DFT results

formula; space group; system; method; result; measured
Dy₂Tl₅In; Amm2; -; DFT-r2SCAN; ΔH_f -0.27 eV/atom; -
LaPdGe; Imm2; -; a learned potential, Reuss's bound at 300 K, on a structure that the potential relaxed and DFT didn't; MLIP-predicted bulk modulus (Reuss average) at room temperature 88.4 GPa; -
CH; P3̄m1; -; r2SCAN+rVV10; ΔH_f -0.12 eV/atom; -
Hg2PI; P-4m2; -; DFT-r2SCAN; "calculated density 7.17 g cm⁻³; energy relative to competing phases 94 meV atom⁻¹; atomization energy per atom 1.50 eV/atom"; -
Li₄Zn₅Si₃; Amm2; -; r2SCAN+rVV10; average volume per atom 14.0 Å³ per atom; -
ZrFeP; Pnma; -; DFT-r2SCAN; "site magnetic moment (max.) 2.31 μB; saturation magnetisation μ_0M_s 0.00 T; absolute DOS spin polarization at E_F 0.0 %; E(lowest non-FM order) − E(FM) -73 meV per magnetic atom"; -
CaRh₂P₂; I4/mmm; -; linear response in PBEsol; electron-phonon coupling constant 0.49; -
Tl₃ScCl₆; P2₁/c; -; DFT-r2SCAN; theoretical band gap 3.63 eV; -
LaCuGe₂; Cmcm; -; DFT-r2SCAN; r.m.s. velocity on the Fermi surface 5.81 10⁵ m/s; -
LaNb2Si2C; P4/mmm; -; r2SCAN+rVV10; magnetic moment 0.00 μ_B/atom; -
CsCl-type CaTl; Pm-3m; wavelength: 555, thickness: 10; DFT-PBEsol; "minimum ħω_p over polarizations 6.43 eV; ω_p,mid/ω_p,max (principal values) 1; spectral reflectance at 555 nm 51 %; negative of the ratio of the real to the imaginary part of the permittivity at 555 nm 0.44; CIE L* 80; a* 10"; -
PdIBr; P2₁/c; -; rev-vdW-DF2; theoretical minimum direct band gap 0.54 eV; -
ThZnSi; P6₃/mmc; -; DFT-r2SCAN; ΔH_f -0.69 eV/atom; -
Sc3Mg5Cu5Sn8; R3m; -; DFT-r2SCAN; "solar absorptivity of a planar surface 45 %; negative of the ratio of the real to the imaginary part of the permittivity at 555 nm 0.00; spectral reflectance at 555 nm 49 %; visible light transmittance of a film 10 nm thick 26 %; reflectance contrast between polarisations at 555 nm 7 points; ω_p,mid/ω_p,max (principal values) 1"; -
CdSc2S4; Fd-3m; -; DFT-HSE06; theoretical minimum direct band gap 1.97 eV; optical gap 2.3 eV (spinel, optical absorption)
SrPdP; P-6m2; -; phonons alone in PBEsol, at 300 K; electron mean free path λ (300 K) 6.9 nm; -